Calculated properties

formula & system & theory & remark & result \\
\hline
reaction Rh(EtCp)(cod)* → Rh(cyclo[CH2CH2CHCHCH2CHCHCH])(EtCp)* + H* on Rh(211) precovered with 7.9 NH per nm² & 1.78 nm² cell, cod: 1,5-cyclooctadiene & harmonic transition-state theory on RPBE//rev-vdW-DF2 & may be too fast, as any rise to the separated fragments isn't counted; the reactant is unbound in this method, so this means little & decadic logarithm of the forward rate coefficient in s⁻¹ at 200 °C -1.2; decadic logarithm of the forward rate coefficient in s⁻¹ at 300 °C 1.2; decadic logarithm of the forward rate coefficient in s⁻¹ at 400 °C 2.9 \\
reaction Ru(CH3)Cp(CO)2* → Ru(CH3)Cp(CO)* + CO* on Ru(0001) precovered with 7.5 NH per nm² & 1.59 nm² of surface per periodic cell & harmonic transition-state theory on optB88-vdW//rev-vdW-DF2 & the same calculation in rev-vdW-DF2 missed its lab check on clean surfaces' barriers; the layer has a lower arrangement that the search missed; may be too fast, as any rise to the separated fragments isn't counted & decadic logarithm of the forward rate coefficient in s⁻¹ at 200 °C 11.2; decadic logarithm of the forward rate coefficient in s⁻¹ at 300 °C 11.5; decadic logarithm of the forward rate coefficient in s⁻¹ at 400 °C 11.7; log₁₀ of the reaction probability per gas-surface collision at 300 °C, without blocking by the layer 0.0 \\
Mo(CO)6* → Mo(CO)5* + CO* on Mo(321) & - & harmonic transition-state theory on optB88-vdW//rev-vdW-DF2 & the same calculation in rev-vdW-DF2 missed its lab check on barriers & decadic logarithm of the forward rate coefficient in s⁻¹ at 200 °C 12.4; decadic logarithm of the forward rate coefficient in s⁻¹ at 300 °C 12.4; decadic logarithm of the forward rate coefficient in s⁻¹ at 400 °C 12.5; log10 of the reverse rate constant in s⁻¹ at 300 °C, per site at unit coverages 3.5 \\
reaction Co(iPr-dad)2* → Co(CH3CH(CH3)NCHCNCH(CH3)CH3)(iPr-dad)* + H* on Co/Si-terminated CoSi(100) precovered with 3.8 I per nm² & 1.56 nm² cell, iPr-dad: 1,4-diisopropyl-1,4-diazabutadiene & harmonic transition-state theory on RPBE//rev-vdW-DF2 & the search may have missed a lower arrangement of the layer; may be too fast, as any rise to the separated fragments isn't counted; the reactant is unbound in this method, so this means little & decadic logarithm of the forward rate coefficient in s⁻¹ at 200 °C 1.5; decadic logarithm of the forward rate coefficient in s⁻¹ at 300 °C 3.5; decadic logarithm of the forward rate coefficient in s⁻¹ at 400 °C 5.0 \\
surface reaction SiH$_3$N(CH$_3$)$_2$* → N(CH$_3$)$_2$* + SiH$_3$* over Si-terminated C54-phase TiSi$_2$(111) pre-covered by 13.2 F atoms per square nanometre & 1.36 nm² of surface per periodic cell & harmonic transition-state theory on r²SCAN+rVV10//rev-vdW-DF2 & the same calculation in rev-vdW-DF2 missed its lab check on clean surfaces' barriers; the surface itself rearranges; the layer rearranges into a lower form than its reference; it may split as it lands; the layer has a lower arrangement that the search missed; the barrier may be too high, as the path starts above the reactants' lowest state; counts from the reactant's rearranged layer; the top may be too high, as its layer is in a higher form than the reactant's; the search may have missed a lower arrangement of the layer; may include a further rebuilding of the surface; the layer is metastable; may be too fast, as any rise to the separated fragments isn't counted & decadic logarithm of the forward rate coefficient in s⁻¹ at 200 °C -6.8; decadic logarithm of the forward rate coefficient in s⁻¹ at 300 °C -3.4; decadic logarithm of the forward rate coefficient in s⁻¹ at 400 °C -1.1 \\
SiH$_3$CH$_3$* → CH$_3$* + SiH$_3$* step on Si-terminated tetragonal-phase MoSi$_2$(112) at a N(CH$_3$)$_2$ pre-coverage of 4.0 nm⁻² & 1.24 nm² of surface per periodic cell & harmonic transition-state theory on rev-vdW-DF2 & this method missed its lab check on clean surfaces' barriers; the barrier may be too low, as DFT didn't follow the whole path & decadic logarithm of the forward rate coefficient in s⁻¹ at 200 °C -6.6; decadic logarithm of the forward rate coefficient in s⁻¹ at 300 °C -3.2; decadic logarithm of the forward rate coefficient in s⁻¹ at 400 °C -0.8; log₁₀ of the reaction probability per gas-surface collision at 300 °C, without blocking by the layer -16.0 \\
the reaction CH3C(O)CHC(CH2)O* → CH2C(O)CHC(CH2)O* + H* on Al/Ru-terminated RuAl(110) & - & harmonic transition-state theory on r²SCAN+rVV10//rev-vdW-DF2 & the same calculation in rev-vdW-DF2 missed its lab check on barriers; the slab's lower magnetic state isn't used & decadic logarithm of the forward rate coefficient in s⁻¹ at 200 °C 11.1; decadic logarithm of the forward rate coefficient in s⁻¹ at 300 °C 11.4; decadic logarithm of the forward rate coefficient in s⁻¹ at 400 °C 11.6; log10 of the reverse rate constant in s⁻¹ at 300 °C, per site at unit coverages 8.2 \\
the reaction Ni(iPr-amd)2* → Ni(CH3CH(CH3)NC(CH3)NC(CH3)CH3)(iPr-amd)* + H* on Al/Ni-terminated NiAl(110) precovered with 4.9 C2H5 per nm² & 1.64 nm² cell, iPr-amd: N,N'-diisopropylacetamidinate & harmonic transition-state theory on optB88-vdW//rev-vdW-DF2 & the same calculation in rev-vdW-DF2 missed its lab check on clean surfaces' barriers; the barrier may be too high, as the path starts above the reactants' lowest state; may be too fast, as any rise to the separated fragments isn't counted & decadic logarithm of the forward rate coefficient in s⁻¹ at 200 °C -4.0; decadic logarithm of the forward rate coefficient in s⁻¹ at 300 °C -1.1; decadic logarithm of the forward rate coefficient in s⁻¹ at 400 °C 0.9; log₁₀ of the reaction probability per gas-surface collision at 300 °C, without blocking by the layer -9.0 \\